LiF (space group Fm-3m) by GGA-PBE -> static dielectric constant ε0 10.5; vs experimental value: static permittivity = 9.3 (NaCl structure, single crystal, 298 K)
SnC7 (space group P-43m), same cell size and shape as GeC7 by GGA-PBE -> static dielectric constant ε0 8.6
yttrium oxyselenide (space group P-3m1), under uniaxial strain of +1% in the [0001] direction by GGA-PBE -> static dielectric constant ε0 15.3
ordered AlP0.8As0.2 (space group I-4) by r²SCAN -> static dielectric constant ε0 9.6
KLaTe2 (space group R-3m) by GGA-PBEsol -> static dielectric constant ε0 13.0
Sr2SnZrO6 (space group I4/m) by GGA-PBEsol -> static dielectric constant ε0 25.9
calcium hydride fluoride (space group F-43m) by GGA-PBEsol -> static dielectric constant ε0 8.6
Al3As2Sb (space group P3m1) by GGA-PBE (remark: doubtful) -> static dielectric constant ε0 12.6